First-principles data

amorphous SiO2 with 4.1 OH per nm², band of the wag of CH2 bonded to C and N (mixed with the umbrella of CH3 bonded to C; 2 modes per cell) at the reacting site after the step O-H* + SiMe3(NEt2) → O-SiMe2(NEt2)* + CH4, 1.5 nm² cell by r2SCAN+rVV10 (remark: such values missed their lab check in r2SCAN+rVV10; one small patch, and a learned potential made the glass; the product may have lower forms) → intensity-weighted band center in the harmonic approximation 1399 cm-1
an intermediate of the gas-phase ligand exchange Cu(dmap)2 + SiH2I2 → Cu(dmap)I + SiH2IOCH(CH2N(CH3)2)(CH3), doublet, with both the old and the new bonds; dmap: 1-dimethylamino-2-propoxide by ωB97X-D3(BJ) → Si-O bond distance (bond that forms during the reaction) 1.84 Å, Mayer bond order of the new Si–O bond made by the reaction 0.64
acetylacetone (enol) adsorbed on GaN(10-10), with one OH on each top Ga and one H on each top N, non-dissociative adsorption, θ = 1.01 nm⁻² by r2SCAN+rVV10 (remark: not checked against measurements) → adsorption energy, defined as E(adsorbate/surface) − E(surface) − E(free adsorbate) -0.77 eV
the reaction SiH3N(CH3)2* → N(CH3)2* + SiH3* on Si-terminated PtSi(011) (axes b < a < c) precovered with 6.3 Cl per nm², 1.58 nm² cell by RPBE//rev-vdW-DF2 (remark: the surface itself rearranges; it binds differently on the clean surface) → E$_{TS}$(covered) − E$_{TS}$(clean), both relative to the gas phase 2.41 eV
GaAs (space group F-43m), Au on Ga's site at the As core of the Lomer edge dislocation, Burgers vector 1/2⟨110⟩, line along ⟨110⟩, glide plane (001), core structure: 5/7 ring, one defect per 16.0 Å of line by DFT (r2SCAN) (remark: the crystal between the cell's cores is strongly sheared) → nearest-neighbor distance of Au in bulk, q = -1 2.49 Å, q_Löwdin(Au), bulk, defect charge -1 0.67 e, local magnetic moment of Au in the bulk host, charge state -1 (Hirshfeld partitioning) 0.20 μB
perovskite (SrZrO$_{3}$)_8 cell with La occupying 1 and Na occupying 1 of the Sr positions, lowest-energy configuration found, zero stress, space group Pm, pseudocubic axes a ≤ b ≤ c, single-domain response at 0 K and constant strain by r2SCAN+rVV10 with PBEsol's Born charges and ε∞ (remark: this method missed its lab check; the cell is polar, so this may be a frozen ferroelectric's response; its force constants are noisier than usual) → average total (electronic + ionic) dielectric constant 33.1, static dielectric constant ε$_{0}$ in the a direction 33.2, static relative permittivity along the b axis 34.7, static relative permittivity along the c axis 31.4
AlN(0001) with OH on three of every four top Al atoms and H$_{2}$O on the fourth, with adsorbed HBr, non-dissociative adsorption, θ = 1.00 nm⁻² by r2SCAN+rVV10 (remark: not checked against measurements; the slab has an unscreened polarization field; the surface is metastable, as it has a lower form; at best metastable, as a reacted form is lower in r2SCAN+rVV10) → adsorption energy, defined as E(adsorbate/surface) − E(surface) − E(free adsorbate) -0.24 eV
(0001) face of beta-Si$_{3}$N$_{4}$ carrying 6.0 NH$_{2}$ and 6.0 NH groups per square nanometer, etch step (*N)SiF3 + CHF3(g) → *N(CHF2) + SiF4(g) (CHF3 breaking the last Si-N back bond; once the site has reacted with 2 HF), in-plane cell area of 1.50 nm² by r2SCAN+rVV10 → change in supercell dipole along the outward surface normal, from the pre-reaction surface to the post-reaction surface free of gaseous products 0.04 e Å
low-density amorphous InGaZnO$_{4}$ (5.53 g/cm³), O atom (bonded to 2 In and 1 Ga; 3.78 Å from the defect) at an O vacancy with one H 2.5 Å away (charge -1; as H on metal; the missing O was bonded to 4 In; the metals nearest to the vacant site are In at 1.9 Å, In at 2.0 Å, In at 2.5 Å, In at 2.7 Å and Ga at 3.6 Å) by DFT (r2SCAN) (remark: not checked against measurements; a learned potential made the glass; metals trap two of the electrons, and in HSE06 such forms are almost never as stable as charge +1; includes a lasting rearrangement of the glass; without the cell's charged background, about 0.2 eV higher per unit of positive charge; with the core hole its sign may differ) → initial-state O 1s core-level shift (CLS) from the mean O binding energy in the defect-free film -0.10 eV, initial-state O 1s core-level binding energy shift relative to the same atom in the defect-free structure -0.49 eV
aqueous conversion of [Ti(C10H14N2O8)(H2O)2]²⁺ (dodecahedral, singlet, ligand bound by 2 amine N and 4 carboxyl O, protonated at carboxyl O ×2) to [Ti(C10H14N2O8)(H2O)]²⁺ (pentagonal bipyramidal, singlet, ligand bound by 2 amine N and 4 carboxyl O, protonated at carboxyl O ×2), balanced by liquid water; ligand, in any protonation state: ethylenediaminetetraacetate by PBE0-D3(BJ)/SMD//B3LYP-D4 with no outer waters (remark: not checked against measurements) → change in standard Gibbs free energy at 25 °C -13.5 kJ/mol
H-terminated Ge(111) with one H per top-layer Ge atom, etch step (*Ge)2GeI2 + HI(g) → (*Ge)GeI3 + *GeH (HI breaking the Ge-Ge back bond; once the site has reacted with 1 HI), cell area 1.25 nm² by r2SCAN+rVV10 → ZPE correction to the adsorption energy before reaction 0.02 eV, zero-point vibrational energy correction to the reaction energy, separated reactants to product 0.06 eV
amorphous HfO2 with 6.7 OH per nm², F atom (bonded to Ta, and to Hf of the surface; F-Ta 2.05 Å, F-surface Hf 2.15 Å) of intact adsorbed TaF5, coverage 0.84 per nm² by r2SCAN ΔSCF on r2SCAN+rVV10 geometries (remark: its lab check passed, but had no case like this; one small patch, and a learned potential made the glass) → F 1s core ionization energy (relative to the vacuum level of the surface with no adsorbate, calibrated using one experimental peak) 690.41 eV